Simulation summary

1. interstitial H near the a-Al2O3/a-SiO2 interface, 1.5 Å from interface 1 in a-Al2O3, bonded to 1 O for q = +1 and to 2 Al for q = -1: HSE (remark: one site in one model; the H stays a proton, with its electrons on the stack's own atoms; its depth differs with its charge; this method missed its lab check) effective electron correlation energy, U_eff, of the defect in charge state 0 -3.13 eV
2. beta-trisilicon tetranitride, Os_Si center, charge -1, spin 1/2, about Cs symmetry, nucleus: N with 3 Si at 1.72 to 1.75 Å, 4.55 Å from the atom with the most spin, mean of 2 alike: HSE ¹⁴N principal hyperfine coupling constant (smallest in magnitude) 3.48 MHz, principal component of A(¹⁴N) with the second-largest magnitude 3.50 MHz, largest-magnitude principal value of the ¹⁴N hyperfine tensor 4.90 MHz, core contribution to A_iso(¹⁴N) -0.34 MHz
3. substitutional Sc at the Ti site 4.7 Å below the Si-terminated C54-TiSi2(111) surface, axis convention a < b < c: BEEF-vdW on rescaled rev-vdW-DF2 geometries (remark: the same calculation in rev-vdW-DF2 missed its lab check on pure metals; the clean surface is partly reconstructed) substitutional formation energy E_form (Sc supplied by solid scandium, Ti removed to solid titanium) 0.72 eV
4. V_O near the a-HfO2/a-Al2O3 interface, z = 3.0 Å into a-Al2O3 (z = 0 at interface 1), bonding neighbors: 3 Al: HISS (remark: one site in one model; a lower structure may be missing; the same calculation in HSE06 missed its lab check) Fermi level above the amorphous HfO2 VBM at which charge states +2 and 0 have equal formation energy 5.05 eV
5. clean AlN(0001) slab with Al adatoms in 2×2 periodicity, neutral Y atom on Al's site, simulation box cross-sectional area: 1.00 nm2: r2SCAN+rVV10 (remark: includes a rearrangement of the surface; its k-points omit Γ, so the gap may be too wide) highest occupied level of the slab (with Y in the fifth atomic layer, relative to vacuum) -4.43 eV, lowest unoccupied level of the slab (with Y in the fifth atomic layer, relative to vacuum) -3.01 eV
6. amorphous In-Ga-O with In:Ga = 1:5, O atom (neighbours Ga at 1.83 Å (which has 4 O), Ga at 1.86 Å (4 O), In at 2.15 Å (6 O)), pristine structure from quench run 6, 1 eV line broadening, absolute energy scale set by the measured peak of ZnO: r2SCAN with half a core hole (remark: not checked against measurements; a learned potential made the glass) peak absorption cross section at the oxygen K edge (1st peak out of 3) 1.17 Mb, absolute height of the 2nd of 3 peaks in the oxygen K-edge absorption spectrum 1.05 Mb, oxygen K-edge X-ray absorption cross section at peak 3 of 3 0.87 Mb
7. cubic yttrium sesquioxide, F_O-V_Y, charge -1, spin 1/2, on the Y site with 6 O at a mean 2.28 Å, about C1 symmetry, nucleus: O with 3 Y at 2.15 to 2.21 Å, 3.19 Å from the atom with the most spin: r2SCAN on HSE06 geometries (remark: this charge is never the stable one) ¹⁷O quadrupole coupling constant -1.82 MHz, ∫(ρ↑ − ρ↓) dV over the atom's Voronoi cell 0.044 electrons
8. the aqueous cleavage of the Si-C bond of SiF3-CH=CH2 (a cluster model of a low-k film, as made or after a plasma) by acid hydrolysis with H3O⁺, 3 further explicit waters, etchant at 1 mol/L, associative path: DLPNO-CCSD(T)/CBS//B3LYP-D4 plus ωB97M-V/SMD solvation (remark: this method missed its lab check; probably too high, as the hydronium must stay beside the bond) complexation free energy at 25 °C (reactant complex minus separated reactants) 39.4 kJ/mol, ΔG(separated reactants → intermediate adduct) at 25 °C 65.2 kJ/mol, Gibbs energy of the second transition state relative to the separated reactants (Si-O forms, Si-C breaks and 2 H transfers, 25 °C) 165.0 kJ/mol, relative Gibbs energy of the post-reaction complex (25 °C, separated reactants as zero) -34.2 kJ/mol
9. amorphous Al2O3 with an amorphous ZrO2 overlayer, O atom (bonded to 1 Al at 1.86 Å and 2 Zr at 2.09 to 2.14 Å; 0.3 Å from the defect's centre; 0.1 Å into the amorphous ZrO2 from the interface) at an O vacancy (charge +2; 0.1 Å into the amorphous Al2O3 from the interface) in a stack: r2SCAN ΔSCF on HSE06 geometries (remark: atoms' shifts narrowly missed their lab check; one small model of the interface; includes a wider rearrangement of the stack; atoms move off their sites; the defect has rebonded away from its first site) XPS binding-energy shift of O 1s from the same atom's defect-free value 1.53 eV
10. 4H-carborundum, C_i-O_i, total spin moment of 0 μB in the +2 charge state and 1 μB in the +1 charge state: HISS (remark: such values missed their lab check) Eem for electron capture at q = +2 (vertical, if radiative) 1.89 eV, vertical optical transition energy for electron ionization at q = +1 2.86 eV, vertical photoluminescence energy for hole capture at charge +1 0.82 eV, vertical optical ionization energy, hole to the valence band, initial charge state +2 1.79 eV
11. amorphous In-Zn-O with In:Zn = 1:5, Zn atom (bonded to 4 O; 2.50 Å from the defect) at interstitial H (charge -1; as a hydroxyl; nearest metals Zn at 2.5 Å, Zn at 2.6 Å, Zn at 2.6 Å, Zn at 2.7 Å and In at 2.7 Å): LAK on r2SCAN geometries (remark: such values missed their lab check; a learned potential made the glass; it may ionize in a larger cell; metals trap two of the electrons, and in HSE06 such forms are almost never as stable as charge +1; includes a lasting rearrangement of the glass) zinc-67 quadrupolar coupling C_Q -5.8 MHz
12. Ga7AlAs8 (space group F-43m), interstitial F, an ordered alloy: r2SCAN with HSE06 band edges (remark: a lower state may be missing; spin-orbit coupling matters here, and is left out; a charge may not be stable) trap level Et − Ev (1+/1-) 0.09 eV, trap depth Ec − Et (1+/1-) 1.40 eV
13. reaction cyclo[C(CH3)N(CH3)SiN(CH3)]* → SiN(C(CH3)(NCH3))(CH3)* on Co(0001): optB88-vdW//rev-vdW-DF2 (remark: not checked against measurements) energy change of the surface reaction, each species adsorbed on its own -0.06 eV
14. an O vacancy with added 2 H near the interface of monoclinic HfO2(001) on amorphous SiO2, 0.2 Å into the monoclinic HfO2 from interface 1: HSE (remark: one site in one model; not checked against measurements) binding energy (positive if bound) relative to 2 separate atoms of interstitial H 3.2 Å into the amorphous SiO2 (Fermi level at the CBM of monoclinic HfO2) 1.69 eV
15. m-hafnium(IV) oxide, Be_Hf center, charge -1, spin 1/2, about C1 symmetry, nucleus: Hf with 7 O at 2.02 to 2.25 Å, 4.23 Å from the atom with the most spin: DD-PBE0 on HSE06 geometries (remark: this charge is never the stable one; the isotropic part lacks core polarization) ¹⁷⁷Hf Fermi contact hyperfine interaction 30.7 MHz, ¹⁷⁷Hf dipolar HFC A_dip (A∥ = A_iso + 2A_dip) 5.08 MHz
16. amorphous Ga-Zn-O with Ga:Zn = 1:2, O atom (bonded to 2 Ga and 1 Zn at 1.83 to 1.95 Å), defect-free, melt-quenched sample 7: r²SCAN (remark: such values missed their lab check; a learned potential made the glass) ¹⁷O quadrupole coupling constant (C_Q) 4.15 MHz, asymmetry parameter of the nuclear quadrupole interaction 0.67
17. reaction H2* → 2 H* on Al-terminated Al3Ta(110) precovered with 17.2 Al per nm², slab area 1.4 × 10⁻¹⁴ cm² per cell: harmonic transition-state theory on r2SCAN+rVV10//rev-vdW-DF2 (remark: the same calculation in rev-vdW-DF2 missed its lab check on clean surfaces' barriers; a stray imaginary mode, so a lower structure may lie near) log₁₀ of the forward rate constant kf (s⁻¹) at 200 °C -1.6, log₁₀ of the forward rate constant kf (s⁻¹) at 300 °C 0.3, log₁₀ of the forward rate constant kf (s⁻¹) at 400 °C 1.7
18. pristine Ir(111) slab, band of the Ir-H stretch of IrH bonded to 9 Ir and Si (one mode per cell) at the reacting site after the step SiH2Cl* → SiH2* + Cl* (earlier: SiH2Cl2 dissociates at its bond to Cl), computational cell 1.0 nm² in area: rev-vdW-DF2 (remark: not checked against measurements; one H had left the Si atom beforehand, which the equation doesn't show; the product may have lower forms) infrared intensity I⊥ (per cell, field perpendicular to the surface plane) 0.7 km/mol
19. Pca2₁ ZrO2 with Ge on 3.12% and Ce on 3.12% of the cation sites, no applied stress, one SQS realization with cell contents Zr30GeCeO64: LDA (remark: not checked against measurements) a-axis lattice parameter 5.225 Å, b lattice parameter 5.021 Å, lattice constant c 5.040 Å
20. clean Si(111)-(2×2) with adatoms, reaction B(CH3)3(g) → B(CH3)2* + CH3* (dissociative adsorption; B(CH3)2 goes to the Si rest atom and CH3 to the Si adatom) at an adatom and the nearest rest atom (bare Si and bare Si), slab model with a 1.54 nm² lateral cell: HSE06-D3(BJ)//r2SCAN+rVV10 (remark: r2SCAN+rVV10 missed its lab check on barriers) energy barrier measured from the adsorbed state 0.80 eV, transition state energy with respect to the isolated reactants 0.07 eV, reverse barrier 2.00 eV, overall reaction barrier, maximum energy rise from any state to a subsequent state 0.80 eV
21. Mg-doped polar orthorhombic (Pca2_1) HfO2 with Mg on 3.12% of cation sites, compensating vacancies on 1.56% and uncompensated vacancies on 3.12% of the O sites, no applied stress, one SQS realization with cell contents Hf31MgO61: r2SCAN+rVV10 effective coordination number of Mg 5.6, average bond length of Mg 2.105 Å, effective coordination number of Hf 6.5, average bond length of Hf 2.124 Å, effective coordination number of O 3.4, average bond length of O 2.124 Å
22. reaction Zr(CH3)2Cp2* + H* → Zr(CH3)2(Cp)* + CpH* on Si-terminated ZrSi2(021) (axes c < a < b): RPBE//rev-vdW-DF2 (remark: the saddle is only one stage's, and another may be higher; a much lower path may exist; DFT didn't follow the whole path) ETS − EIS, with the reactants adsorbed separately as the initial state 2.80 eV
23. amorphous oxide with a metal composition of In:Ga:Zn = 1:4:1, O atom (bonded to 3 Ga; 2.34 Å from the defect) at interstitial H (charge -1; as H on metal; nearest metals Ga at 1.6 Å, Zn at 2.4 Å, Ga at 2.8 Å, Zn at 2.9 Å and Ga at 3.0 Å): LAK on r2SCAN geometries (remark: such values missed their lab check; a learned potential made the glass; usually not the lowest form at this charge) ¹⁷O quadrupole coupling constant (C_Q) 5.33 MHz
24. the reaction 5 Ni(CH2CHCH2)Cp(g) + 8 AlI3(g) + 5/2 H2(g) → Ni5Al3(s) + 5 AlCp(g) + 5 C2H2(g) + 12 I2(g) + 5 CH4(g): r2SCAN+rVV10//rev-vdW-DF2 (remark: this method missed its lab check, putting depositions too far uphill) reaction energy without zero-point or thermal corrections 28.18 eV, ΔrG at 200 °C, pi = 1 bar for every gas 20.63 eV, ΔrG at 300 °C, pi = 1 bar for every gas 19.13 eV, ΔrG at 400 °C, pi = 1 bar for every gas 17.66 eV
25. amorphous In-Ga oxide (In:Ga = 2:1), In atom (bonded to 4 O and 1 H; to 5 O without the defect; 1.97 Å from the defect) at interstitial H (charge -1; as H on metal; nearest metals In at 1.9 Å, In at 2.0 Å, In at 2.3 Å, Ga at 3.2 Å and In at 3.3 Å): HSE06 on r2SCAN geometries (remark: such values missed their lab check, which had only other elements; a learned potential made the glass; usually not the lowest form at this charge) ¹¹⁵In quadrupolar coupling constant C_Q -230 MHz
26. amorphous oxide with a metal composition of In:Ga:Zn = 3:2:1, O atom (bonded to 1 In, 2 Ga and 1 Zn at 1.86 to 2.32 Å), defect-free, melt-quenched sample 5: HSE06 on r2SCAN geometries (remark: such values missed their lab check; a learned potential made the glass) ¹⁷O quadrupole coupling constant (C_Q) -3.33 MHz
27. the reaction CH3CH2I* → CH2CH2I* + H* on Mo(110) precovered with 10.7 F per nm², 1.12 nm² cell: rev-vdW-DF2 (remark: this method missed its lab check on clean surfaces' barriers; the layer rearranges into a higher form than its reference, and a lower one may exist; an adsorbed state may be short-lived; the layer has a lower arrangement that the search missed; the barrier may be too high, as the path starts above the reactants' lowest state) reverse barrier referenced to the products adsorbed separately 1.04 eV
28. La_Hf in the TiN(001)/m-HfO2(010)/TiN(001) stack with 3.7 excess O per nm², site in the monoclinic-phase HfO2 film with 7 O bonds, 8.4 Å from the electrode's outermost plane at interface 1, 9.4×10¹³ cm⁻²: HSE (remark: one site in one model) equilibrium defect charge state at the electrode's Fermi level -1 e, Bader electrons gained by the electrode from the defect -0.41, shortest bond length of the La atom, to O 2.240 Å, Bader charge of the La atom 2.18 e
29. amorphous Ga-Zn-O with Ga:Zn = 2:1, Ga atom (bonded to 4 O; 3.33 Å from the defect) at interstitial H (charge -1; as H on metal; nearest metals Ga at 1.6 Å, Zn at 2.5 Å, Zn at 3.0 Å, Zn at 3.1 Å and Zn at 3.2 Å): r²SCAN (remark: such values missed their lab check; a learned potential made the glass; usually not the lowest form at this charge) NQCC C_Q for Ga-71 -14.9 MHz, asymmetry parameter of the nuclear quadrupole interaction 0.57
30. Al(CH3)* on Al/Rh-terminated RhAl(110) precovered with 8.9 C*/nm², slab area 1.01 × 10⁻¹⁴ cm² per cell: r2SCAN+rVV10//rev-vdW-DF2 (remark: the same calculation in rev-vdW-DF2 missed its lab check on clean surfaces; the surface itself rearranges; the layer rearranges into a lower form than its reference; may include a further rebuilding of the surface; the layer is metastable) ΔEf (vs. Al(s), CH4(g), H2(g)) -1.85 eV, change in E_ads with respect to the pristine surface (positive = less strongly bound) -0.84 eV
31. elemental tantalum (space group Im-3m, No. 229), sheared along [-1-11] on (123), cell otherwise free to relax: r²SCAN (remark: this method missed its lab check; in r2SCAN an instability sets in before the peak) ideal shear strength τ_max (first peak of true stress vs. strain) 6.34 GPa, ratio of ideal shear strength to shear modulus 0.112
32. Aurivillius-phase strontium bismuth tantalum oxide (space group Cmc21, No. 36), Zn_Bi center: HSE (remark: this charge state isn't settled) minimum Zn–O interatomic distance in charge state +3 1.91 Å, displacement of Zn from the lattice site in charge state +3 1.43 Å